Computed values

wurtzite AlN (P63mc), W on Al's site, charge 0, spin 3/2, about Cs symmetry, nucleus: Al with 4 N at 1.86 to 1.90 Å, 3.31 Å from the atom with the most spin, mean of 2 alike / DFT-HSE06 (remark: the ground state is unsure; the isotropic part lacks core polarization) / isotropic component of the aluminum-27 hyperfine interaction 6.63 MHz / b(²⁷Al) = (A∥ − A_iso)/2 0.48 MHz